| Compound | Space group | Case | Method | Remark | Result | experiment |
|---|---|---|---|---|---|---|
| zinc-blende Si$_{0.5}$Ge$_{0.5}$ | - | (1 1 0) slab, H-passivated thin film, t = 9.9 Å | HSE06@PBE | - | ionisation energy 4.85 eV | - |
| rock-salt LiCl | - | (1 1 0) slab, 14.3 Å thick film | PBE | - | calculated bandgap energy 5.17 eV | bulk LiCl (rock salt, Fm-3m): band gap = 9.4 eV (mostly low-temperature values) |
| rhombohedral ordered Zr$_{0.5}$Hf$_{0.5}$C | R$\bar{3}$m | - | LDA | - | average DOS within approximately ±0.2 eV of the Fermi level 0.151 states/eV per atom; ⟨v$_F$⟩ 5.749 10⁵ m/s | - |
| orthorhombic LaScO$_3$ | Pnma | (1 0 0) slab, 5.8 Å thick film | PBE | - | electron affinity (EA) 1.55 eV | - |
| 3C-SiC | F$\bar{4}$3m | - | r2SCAN | - | calculated bandgap energy 1.72 eV | band gap = 2.39 eV (cubic, 300 K) |
| monoclinic Zr$_5$Al$_2$C$_3$ | C2/m | neutral point defect Vac$_{\mathrm{Al}}$, 30-atom supercell, elemental reference states | PBEsol | - | formation energy 2.65 eV | - |
| AuAg9In2 | Cmmm | - | PBEsol | - | ΔE$_f$ -0.06 eV per atom | - |
| monoclinic In$_3$Ga$_4$AlN$_8$ | Pm | - | PET-OMat-S (machine-learned potential) | - | incompressibility 147 GPa | - |
| tetragonal HfZrGe$_2$O$_8$ | I$\bar{4}$ | neutral point defect Vac$_{\mathrm{Ge}}$ (site 1 of 2), 24 atoms/cell | r2SCAN+rVV10 | - | calculated widest band gap in the vicinity of the Fermi level 3.147 eV; calculated electronic gap between occupied and empty levels 1.175 eV | - |
| orthorhombic HfMoSi | Pnma | (1 0 0) slab, 13.8 Å thick film | PBEsol | - | γ$_{surf}$ 3.17 J m-2 | - |
| orthorhombic TiGeSi | Fdd2 | (0 1 0) slab, 6.4 Å thick film | LDA | - | average DOS within approximately ±0.2 eV of the Fermi level 0.971 states/eV per atom | - |
| Mn2ZnAl | P4/mmm | (110) surface, 7.7 Å film | PBE | - | total magnetic moment per atom 1.48 μB per atom | - |
| CoAu3 | Pm-3m | - | PBEsol | not the ground state | average DOS within approximately ±0.4 eV of the Fermi level 1.238 states/eV per atom; electron spin polarization in an energy window around E$_F$ -77.19 %; maximum local spin moment 1.843 μB | - |
| orthorhombic WIr$_3$O$_8$ | Immm | point defect Al$_{\mathrm{Ir}}$ (site 1 of 2), site fraction 1/6 | LDA | - | average DOS within approximately ±0.4 eV of the Fermi level 0.443 states/eV per atom | - |
| trigonal TiSSe | P3m1 | 2D slab, 3-layer | PBEsol | - | average DOS within approximately ±0.2 eV of the Fermi level 0.245 states/eV per atom | - |
| MgGeTi2O6 | - | freestanding sheet | PBEsol | doubtful: the cell and its end members may not have kept one structure | E$_{mix}$ (reference: GeTiO$_3$ and MgTiO$_3$ sheets of the same type) -36.65 meV/atom | - |